Calculated properties

## elementary step CCHC(C)O* + * → CCHCO* + C* on Ru(10-15)
rev-vdW-DF2 results
remark: this method missed its lab check
transition-state energy relative to the adsorbed reactant: 1.28 eV

## gaseous IrH(CH3O)(acac)(CO), acac: acetylacetonate
ωB97X-D3(BJ) results
dipole moment μ: 3.50 D

## amorphous In-Ga-Zn-O (In:Ga:Zn = 5:1:6), Zn atom (bonded to 4 O; 3.75 Å from the defect) at an O vacancy holding one H (charge +1; as H on metal; the missing O was bonded to 1 In, 1 Ga and 2 Zn; nearest metals Zn at 1.9 Å, In at 2.0 Å, Ga at 2.9 Å, Zn at 3.5 Å and Zn at 3.6 Å)
r2SCAN results
remark: not checked against measurements; a learned potential made the glass; includes a lasting rearrangement of the glass; without the cell's charged background, about 0.2 eV higher per unit of positive charge; with the core hole its sign may differ
initial-state Zn 1s core-level binding energy shift relative to the Zn average in the defect-free film: -0.02 eV
Zn 1s binding energy shift without final-state effects, relative to the same atom in the absence of the defect: 0.22 eV

## gas-phase dissociative electron attachment e⁻ + B(SMe)3 → B(SMe)2 + SMe⁻
r2SCAN-D4//ωB97X-D3(BJ) results
remark: not checked against measurements
thermochemical onset at 0 K: 2.27 eV

## CHCHO* dissociation to C2H2* + O* at the (111) surface of rhodium
r2SCAN+rVV10//rev-vdW-DF2 results
remark: the same calculation in rev-vdW-DF2 missed its lab check; the slab's lower magnetic state isn't used
transition-state energy relative to the adsorbed reactant: 1.30 eV

## amorphous Hf2Si2O5N2, reaction Si-O + HF → Si-F + H-O of one molecule with one Si-O bond, at one 1.6 Å bond picked for a low transition state, with the attacked Si bonded to 3 O and 1 N, and the leaving O to 1 Si and 1 Hf at an angle of 137° to the bond
r2SCAN+rVV10 results
remark: a learned potential made the glass; other bonds change too; the attacked bond doesn't fully break
zero-point contribution to the energy of reaction (referenced to the isolated molecule and pristine glass): 0.11 eV

## (101)-oriented alpha-cristobalite SiO2 with 4.9 Q3 Si-OH surface sites per nm², band of the rock of CH3 bonded to N (the 3rd highest in wavenumber of 5 such; 2 modes per cell) at the reacting site after the step O-H* + SiMe2(NMe2)2 → O-SiMe(NMe2)2* + CH4, cell covering 1.6 square nanometres
PBEsol results
remark: not checked against measurements; the product may have lower forms; rough, from few k-points
absolute IR intensity A per cell (E ∥ surface, both directions summed): 18 km/mol

## substitutional chlorine impurity (Cl_O) in an amorphous oxide of In and Zn in the atomic ratio 1:1, O site with d(O–Zn) = 1.95 Å and d(O–In) = 2.05, 2.11 Å in the defect-free cell
DD-PBE0 results
remark: a learned potential made the glass; not checked against measurements; one site in one model; includes a lasting rearrangement of the glass
energy of the oxygen vacancy filling reaction with half a molecule of Cl2 (defect charge 0 unfilled and +1 filled, Fermi level at the conduction band minimum, negative if favoured): -1.51 eV
energy of the oxygen vacancy filling reaction with half a molecule of Cl2 (defect charge +2 unfilled and +1 filled, Fermi level at the conduction band minimum, negative if favoured): -2.05 eV

## Ga2O3 in the amorphous state, Ga atom (bonded to 6 O; 3.82 Å from the defect) at an O vacancy holding one H (charge +1; as H on metal; the missing O was bonded to 4 Ga; nearest metals Ga at 1.8 Å, Ga at 2.1 Å, Ga at 2.2 Å, Ga at 2.3 Å and Ga at 3.4 Å)
r2SCAN results
remark: not checked against measurements; a learned potential made the glass; without the cell's charged background, about 0.2 eV higher per unit of positive charge; with the core hole its sign may differ
initial-state Ga 1s core-level binding energy shift relative to the Ga average in the defect-free film: 0.49 eV
Ga 1s binding energy shift without final-state effects, relative to the same atom in the absence of the defect: 0.18 eV

## dissociative electron ionisation of an isolated InCl2(OH) molecule giving neutral InCl(OH), Cl⁺ and 2 outgoing electrons
PBE0-D3(BJ)//ωB97X-D3(BJ) results
remark: not checked against measurements
thermochemical onset at 0 K: 16.61 eV

## loss of one I atom from adsorbed AlI2 to the Al/Co-terminated CoAl(110) surface, leaving AlI* and I*
rev-vdW-DF2 results
remark: this method missed its lab check; a bond is so stretched that an adsorbate may be little more than its pieces
transition-state energy relative to the adsorbed reactant: 0.19 eV

## CH3C(CH)(CH3)NH2 adsorbed on Ni(111)
rev-vdW-DF2 results
remark: this method missed its lab check
ΔEf (vs. CH4(g), NH3(g), H2(g)): 2.31 eV